Computed values

Formula, Symmetry, Case, Theory, Remark, Ag 3d XPS chemical shift vs. Ag on the Zn site (q = -1) [eV]
wurtzite ZnO, "P63mc, #186", "silver–sulfur complex (Ag_{Zn}–S_{O}), charge +3, atom: Ag with 3 O at 2.27 to 2.73 Å, 1 S at 2.32 Å and 4 Zn at 2.54 to 2.81 Å, part of the defect", HSE06 ΔSCF on r2SCAN geometries, "such values missed their lab check, which had only other elements", 3.78